Calculated properties

Compound	Symmetry	Theory	Remark	B/G	Longitudinal speed of sound [km s⁻¹]	Transverse acoustic velocity [km s⁻¹]	Mean sound velocity vm [km s⁻¹]	θ_Debye [K]	Minimum lattice thermal conductivity [W/(m K)]
Al3Ti2Sc	Imma	r²SCAN	metallic, and in good metals electrons carry most of the heat	1.48	7.35	4.38	4.85	560	1.3
Zn2B2O5	P-1	r²SCAN	-	3.04	6.63	3.17	3.56	499	1.6
SnAuMgLi	F-43m	r²SCAN	metallic, and in good metals electrons carry most of the heat	3.53	3.51	1.59	1.79	203	0.54
Al5Au3Ba2	Ibam	r²SCAN	metallic, and in good metals electrons carry most of the heat	2.30	3.84	2.01	2.25	236	0.54
PtPd2Mo	I4/mmm	r²SCAN	metallic, and in good metals electrons carry most of the heat	2.38	5.27	2.73	3.06	370	0.99
AlBeNa3Si2O8	P21212	r²SCAN	-	1.55	7.45	4.39	4.86	634	1.7
Cd3PI2Br	Pm	r2SCAN+rVV10	-	2.73	2.51	1.24	1.40	128	0.26
Rh9WTi2	R3m	r²SCAN	metallic, and in good metals electrons carry most of the heat	1.93	6.20	3.43	3.82	472	1.3
Zr2Y3CaN6	C2/m	r²SCAN	metallic, and in good metals electrons carry most of the heat	1.34	7.93	4.85	5.35	667	1.7
La2Zn2O5	Pnma	r²SCAN	-	2.87	5.29	2.58	2.90	359	1.0
ThCeSr2As4	P2/m	r2SCAN+rVV10	-	1.61	4.36	2.54	2.82	274	0.56
Pd4B	C2/c	r²SCAN	metallic, and in good metals electrons carry most of the heat	4.44	4.56	1.90	2.15	268	0.82